Q: What does DD-PBE0 on HSE06 geometries give for a defect pair of a lithium substitutional on zinc and a zinc vacancy defect in wurtzite zinc oxide in P6<sub>3</sub>mc, No. 186 (charge -2, spin 1/2, about C1 symmetry, nucleus: Zn with 4 O at 1.94 to 1.99 Å, 3.48 Å from the atom with the most spin)?
A: The quadrupole coupling eQVzz/h of ⁶⁷Zn is -7.25 MHz and the net spin on the atom (in its Voronoi cell) is -0.001 electrons.